Mo2Al2GeSi [P4mm] by r²SCAN (remark: the magnetic order is undecided) → net magnetization 0.15 μB/atom
Cs8AuTl3In8 [R-3c] by r²SCAN → net magnetization 0.00 μB/atom
BeGa2GeN4 [I-42m] by r2SCAN+rVV10 → net magnetization 0.00 μB/atom
LiNbB4 [Immm] by GGA-PBEsol → net magnetization 0.00 μB/atom
Mg3Hf2N4 [R-3m] by GGA-PBEsol → net magnetization 0.00 μB/atom
MnCoP8 [C2/c] by GGA-PBEsol → net magnetization 0.00 μB/atom
TiW2Re [F-43m] by r²SCAN → net magnetization 0.00 μB/atom
ordered Cd0.5Zn0.5Sb2 [P41] by r²SCAN → net magnetization 0.00 μB/atom
Nd3Dy3Pb2C2 [R-3m] by r²SCAN (remark: 4f moments left out) → net magnetization 0.00 μB/atom
ScRuZnH6 [F-43m] by r²SCAN → net magnetization 0.00 μB/atom
Er2W3O12 [Ia-3d] by PBE0 (remark: 4f moments left out) → net magnetization 0.00 μB/atom
LiTaW3Si8N16 [R3m] by r²SCAN → net magnetization 0.00 μB/atom
Cu3Mn3O8 [P43212] by r2SCAN+U → net magnetization 0.57 μB/atom
MgRhGa [P-3m1] by r²SCAN → net magnetization 0.00 μB/atom
ZnInGaSnO6 [R3] by HSE06 → net magnetization 0.00 μB/atom
CuNbO3 [R-3c] by HSE06 → net magnetization 0.00 μB/atom
PbBO3 [R-3c] by r²SCAN (remark: the magnetic order is undecided) → net magnetization 0.04 μB/atom
Ti4Zn2O [C2/m] by r²SCAN → net magnetization 0.00 μB/atom
trifluoramine [I-43m] by r2SCAN+rVV10 → net magnetization 0.00 μB/atom
ordered HfSe0.25S0.75 [P-6m2] by r²SCAN → net magnetization 0.00 μB/atom
Bi4Ta2O11 [P-1] by HSE06 → net magnetization 0.00 μB/atom
CsNbW2Se6 [P-62m] by r2SCAN+rVV10 → net magnetization 0.00 μB/atom
Sc2ZnAl [Fm-3m] by r2SCAN+rVV10 → net magnetization 0.00 μB/atom
sodium titanium disulfide [P63/mmc] by r²SCAN (remark: the magnetic order is undecided) → net magnetization 0.00 μB/atom
CsPt2SnGe [I4mm] by GGA-PBEsol → net magnetization 0.00 μB/atom
CuGa4As3Se2 [I-4m2] by HSE06 → net magnetization 0.00 μB/atom
Ti7SiO16 [R32] by r2SCANh → net magnetization 0.00 μB/atom
Tb4ZrAl15 [R-3m] by r²SCAN (remark: 4f moments left out) → net magnetization 0.00 μB/atom
ZnBeS2 [I-42d] by HSE06 → net magnetization 0.00 μB/atom
Y3AlO [Pm-3m] by r²SCAN → net magnetization 0.00 μB/atom
Tl2In10Sn3Te19 [C2] by r2SCAN+rVV10 → net magnetization 0.00 μB/atom
CdIn4Al2As4Se4 [I-4m2] by r2SCAN+rVV10 → net magnetization 0.00 μB/atom